According to r²SCAN, La2RuIn [#63] has a volume-specific absorption cross-section σ_abs/V of a small sphere in H₂O (400–700 nm) of 15 μm²/μm³ and a volume-specific absorption cross-section σ_abs/V of a small sphere in H₂O (700–1350 nm) of 5.5 μm²/μm³.

According to r²SCAN, Nb2GaC MAX phase [P63/mmc] has a volume-specific absorption cross-section σ_abs/V of a small sphere in H₂O (400–700 nm) of 10 μm²/μm³ and a volume-specific absorption cross-section σ_abs/V of a small sphere in H₂O (700–1350 nm) of 5.9 μm²/μm³.

At the r²SCAN+rVV10 level, BaSrSb4 [#6] shows a volume-specific absorption cross-section σ_abs/V of a small sphere in H₂O (400–700 nm) of 11 μm²/μm³ and a volume-specific absorption cross-section σ_abs/V of a small sphere in H₂O (700–1350 nm) of 3.4 μm²/μm³.

According to r²SCAN, YAgIn2 [#139] has a volume-specific absorption cross-section σ_abs/V of a small sphere in H₂O (400–700 nm) of 15 μm²/μm³ and a volume-specific absorption cross-section σ_abs/V of a small sphere in H₂O (700–1350 nm) of 4.0 μm²/μm³.

At the r²SCAN level, ScNiBN [#129] shows a volume-specific absorption cross-section σ_abs/V of a small sphere in H₂O (400–700 nm) of 17 μm²/μm³ and a volume-specific absorption cross-section σ_abs/V of a small sphere in H₂O (700–1350 nm) of 12 μm²/μm³.

According to r²SCAN, BaCo2Al9 [P6/mmm] has a volume-specific absorption cross-section σ_abs/V of a small sphere in H₂O (400–700 nm) of 10 μm²/μm³ and a volume-specific absorption cross-section σ_abs/V of a small sphere in H₂O (700–1350 nm) of 2.4 μm²/μm³.

At the r²SCAN level, Pt7InSn2Bi2 [#139] shows a volume-specific absorption cross-section σ_abs/V of a small sphere in H₂O (400–700 nm) of 14 μm²/μm³ and a volume-specific absorption cross-section σ_abs/V of a small sphere in H₂O (700–1350 nm) of 4.4 μm²/μm³.

At the r²SCAN level, La4CoNi [P21/m] shows a volume-specific absorption cross-section σ_abs/V of a small sphere in H₂O (400–700 nm) of 16 μm²/μm³ and a volume-specific absorption cross-section σ_abs/V of a small sphere in H₂O (700–1350 nm) of 4.5 μm²/μm³.

According to r²SCAN, ZrPS [#71] has a volume-specific absorption cross-section σ_abs/V of a small sphere in H₂O (400–700 nm) of 5.7 μm²/μm³ and a volume-specific absorption cross-section σ_abs/V of a small sphere in H₂O (700–1350 nm) of 5.3 μm²/μm³.

According to r²SCAN, Sc3Rh5Pd2P2 [#139] has a volume-specific absorption cross-section σ_abs/V of a small sphere in H₂O (400–700 nm) of 13 μm²/μm³ and a volume-specific absorption cross-section σ_abs/V of a small sphere in H₂O (700–1350 nm) of 5.2 μm²/μm³.

According to r²SCAN, D03 Fe3Si has a volume-specific absorption cross-section σ_abs/V of a small sphere in H₂O (400–700 nm) of 14 μm²/μm³ and a volume-specific absorption cross-section σ_abs/V of a small sphere in H₂O (700–1350 nm) of 6.9 μm²/μm³.

At the r²SCAN level, SrZn4 [#63] shows a volume-specific absorption cross-section σ_abs/V of a small sphere in H₂O (400–700 nm) of 22 μm²/μm³ and a volume-specific absorption cross-section σ_abs/V of a small sphere in H₂O (700–1350 nm) of 3.8 μm²/μm³.